Computed values

Li4 O8 Pt3 (space group R-3m) by DFT (r2SCAN) -> conduction-band effective mass 1.20 mₑ
Cu1 F7 Hf1 K1 (space group Cmcm) by DFT (r2SCAN) -> conduction-band effective mass 10.00 mₑ
GaCrTeO6 (space group P42nm) by r2SCAN+U -> conduction-band effective mass 0.43 mₑ
potassium hexafluoromolybdate(III) (space group Fm-3m) by r2SCAN+U -> conduction-band effective mass 0.58 mₑ
Zn2FeTeO6 (space group P1) by r2SCAN+U -> conduction-band effective mass 0.30 mₑ
C₁₅H₁₂N₂O₄S (space group P-1) by r2SCAN+rVV10 -> conduction-band effective mass 17.00 mₑ
K3Rh2IrO6 (space group C2/m) by DFT (r2SCAN) -> conduction-band effective mass 2.10 mₑ
ScOsH5 (space group Cmcm) by DFT (r2SCAN) -> conduction-band effective mass 0.93 mₑ
Cu3 I2 O6 Se2 (space group C2/m) by r2SCAN+rVV10 -> conduction-band effective mass 1.30 mₑ
Mg1 Mo1 O6 Sn1 (space group P4₂nm) by DFT (r2SCAN) -> conduction-band effective mass 1.00 mₑ
Tl2Zr(BO3)2 (space group R-3m) by r2SCAN+rVV10 -> conduction-band effective mass 1.10 mₑ
NaFeV2O7 (space group C2) by r2SCAN+U -> conduction-band effective mass 6.20 mₑ
Ga1 O4 V1 Zn1 (space group C2/m) by r2SCAN+U -> conduction-band effective mass 3.80 mₑ
Cs1 Li1 P2 Si1 (space group C2/m) by r2SCAN+rVV10 -> conduction-band effective mass 0.34 mₑ
Tl3PrTm2Se6 (space group C2/m) by r2SCAN+rVV10 -> conduction-band effective mass 0.79 mₑ
K2RhCl2F4 (space group I4/mmm) by DFT (r2SCAN) -> conduction-band effective mass 20.00 mₑ
LiAgPdBr6 (space group P-31c) by r2SCAN+rVV10 -> conduction-band effective mass 1.30 mₑ
C₈H₁₄ClN₃O₄S (space group P2₁) by r2SCAN+rVV10 -> conduction-band effective mass 47.00 mₑ
Au1 Cd2 O6 Pu1 (space group C2/m) by DFT (r2SCAN) -> conduction-band effective mass 2.30 mₑ
Al1 Cs3 O3 (space group P2₁/c) by DFT (r2SCAN) -> conduction-band effective mass 0.51 mₑ
Cl2 Ho1 I1 (space group C2/m) by r2SCAN+rVV10 -> conduction-band effective mass 0.91 mₑ
C₁₈H₁₄MnN₈O₄ (space group P-1) by r2SCAN+rVV10 -> conduction-band effective mass 4.10 mₑ
Au2 F6 Pt1 (space group P2₁/c) by r2SCAN+rVV10 -> conduction-band effective mass 2.00 mₑ
C₅H₂N₄ (space group Pca2₁) by r2SCAN+rVV10 -> conduction-band effective mass 12.00 mₑ